crystal  space group  case  method  average volume per atom [Å^3/atom]
VHfO$_4$  I$\bar{4}$m2, no. 119  started as F222  MACE-MPA-0 (machine-learned potential)  12.8
Zn$_4$Mn$_3$W  P4/mmm, no. 123  -  DFT-PBEsol  13.3
NbMo2WSe8  Pmm2  +1.5% biaxial strain in the (010) plane  rVV10  22.2
ordered Mg$_{0.25}$Hg$_{0.75}$O  Pm, no. 6  -  MACE-MPA-0 (machine-learned potential)  16.8